Computed values

rutile zinc fluoride (P42/mnm, No. 136) by PBE+U (remark: doubtful) => hole mass (harmonic mean over directions) 1.650 m_e